Q: What does PET-OMat-S+D3(BJ) (machine-learned potential) give for Al2Ga2In2Sb5As (Pm)?
A: The isotropic aggregate V_P is 4.010 km s⁻¹, the transverse wave speed c_T in a polycrystalline solid is 2.211 km s⁻¹ and the Debye temperature from elastic wave velocities is 236.5 K.

Q: What does MACE-MPA-0+D3(BJ) (machine-learned potential) give for GaIn4SbAs4 (Imm2)?
A: The isotropic aggregate V_P is 3.905 km s⁻¹, the transverse wave speed c_T in a polycrystalline solid is 1.970 km s⁻¹ and the Debye temperature from elastic wave velocities is 215.0 K.